Calculated properties

AlCuS$_2$ [Pmn2$_1$, No. 31] / SG4 / formation energy -0.67 eV per atom
Ru$_3$V [P6$_3$/mmc, No. 194], +5.4% shear, axes [0001] and [11-20] / LDA / density of states within about 0.2 eV of the Fermi level 1.300 states/eV per atom
infinite-layer LaNiO$_2$, under 5 GPa pressure / r²SCAN / density of states within about 0.2 eV of the Fermi level 0.124 states/eV per atom / spin polarisation near the Fermi level 59.05 % / largest spin moment on one atom 0.920 μB
CaLaTe$_4$Y$_2$ [P2/m, No. 10] / r²SCAN+SOC (remark: doubtful: it includes the strain energy of another functional's geometry) / formation energy -1.69 eV per atom
Bi$_2$Pb$_7$ [P-31m, No. 162], under biaxial strain of -2.4% in the (0001) plane, other dimensions fixed / PET-OMAD-S (machine-learned potential) / energy relative to the unstrained cell 11.39 meV/atom / mean in-plane stress, positive in tension -2.715 GPa
Au$_4$HfZn [F-43m, No. 216] / PET-OMat-S (machine-learned potential) / formation energy -0.04 eV per atom
Pt$_2$S$_2$Se$_4$Sn [P3m1, No. 156] / HSE06+D3(BJ) (remark: doubtful) / calculated smallest direct gap 1.446 eV
RuTaW$_6$ [P4/mmm, No. 123] / SevenNet-0 (machine-learned potential) / lowest optical phonon at the zone centre (negative if imaginary) 49.59 cm⁻¹
CoCu$_2$Sc$_3$ [P4/mmm, No. 123] / PBEsol+SOC / calculated band gap 0.00 eV
Cd$_3$PbSe$_3$Te [Pmm2, No. 25] / PBEsol / formation energy -0.43 eV per atom
CKN$_5$O$_2$ [Cc, No. 9] / HSE06 / volume 14.7 Å³ per atom
F$_2$O$_6$PtS$_2$ [P-3, No. 147] / r²SCAN+rVV10 / volume 13.4 Å³ per atom
Ti2NbRuN4 [P-6m2] / HSE06 / volume 9.9 Å³ per atom
GeS3 [P21/m] / rev-vdW-DF2 / formation energy -0.22 eV per atom
F$_2$Pd [Fm-3m, No. 225] / LDA / density of states within about 0.2 eV of the Fermi level 1.708 states/eV per atom / mean Fermi velocity 1.846 10⁵ m/s / energy relative to the rutile structure 198.0 meV/atom
RbScS2 [P63/mmc] / HSE06+BSE / binding energy of the lowest direct exciton 0.595 eV / energy of the lowest bright exciton 3.042 eV / refractive index at 589 nm with excitons 2.617
AsMnMo [P4/nmm, No. 129] / PET-OMat-S (machine-learned potential) / volume 15.6 Å³ per atom
Bi$_2$Lu$_3$P [P-3m1, No. 164] / revTPSS / density of states within about 0.2 eV of the Fermi level 0.228 states/eV per atom
Ca$_2$GeNb$_2$Sn [Cmcm, No. 63], under uniaxial strain of -1% in the [010] direction / PBEsol / volume 22.6 Å³ per atom
C7H10Se5 [P1] / rVV10 (remark: without LO-TO splitting) / highest zone-center phonon 3047 cm⁻¹
GaRu$_4$Sc$_2$Tl [P4/mmm, No. 123] / PBEsol / volume 15.6 Å³ per atom
Ag$_{12}$AuCu [Cmmm, No. 65], under uniaxial strain of +0.5% in the [100] direction / EAM (force field) / volume 16.7 Å³ per atom
S$_6$Se$_4$Ti$_4$V [P3m1, No. 156], using the VSn$_4$S$_6$Se$_4$ cell parameters / rVV10 / magnetic moment 0.07 μB per atom
InGaB2N4 [I-42m] / MACE-MPA-0 (machine-learned potential) / elastic constant C44 122.3 GPa / Poisson's ratio (Hill average) 0.287 / Vickers hardness (empirical estimate) 16.40 GPa / longitudinal speed of sound in a polycrystal 7.897 km/s / transverse speed of sound in a polycrystal 4.316 km/s / elastic Debye temperature 680.5 K
Al$_4$Pt$_2$V [R-3m, No. 166], under uniaxial strain of +1% in the [1-100] direction / r²SCAN (remark: not the ground state) / calculated band gap 0.00 eV
Au$_7$Co [Fm-3m, No. 225] / BLYP (remark: not the ground state) / magnetic moment 0.22 μB per atom
CV$_2$ [P-3m1, No. 164], under biaxial strain of +2% in the (11-20) plane, other dimensions fixed / HSE06 / calculated band gap 0.00 eV; vs measured: unstrained VC0.5 (alloy, orthorhombic, Pbcn): band gap 0 eV (a metal, no gap)
Al$_2$C$_2$FeV$_3$ [P3m1, No. 156], under biaxial strain of +2% in the (0001) plane, other dimensions fixed / PBEsol / magnetic moment 0.22 μB per atom
TaRuAl [Amm2] / PET-MAD-S 1.6 (machine-learned potential) / shear modulus (Hill average) 83.53 GPa / Young's modulus (Hill average) 219.4 GPa / Poisson's ratio (Hill average) 0.313 / longitudinal speed of sound in a polycrystal 5.241 km/s / transverse speed of sound in a polycrystal 2.732 km/s / elastic Debye temperature 366.7 K
In7P4Sb3 [R3m] / PBEsol / volume 29.2 Å³ per atom
Co$_3$Cr$_2$Sn$_2$ [R3m, No. 160], under biaxial strain of +2% in the (0001) plane, other dimensions fixed / PBEsol / mean distance to the nearest neighbour 2.490 Å / shortest distance from Cr to its first shell of neighbours 2.412 Å / longest distance from Cr to its first shell of neighbours 2.880 Å
Co$_2$Fe$_5$Sn [I4/mmm, No. 139] / PBEsol / volume 12.0 Å³ per atom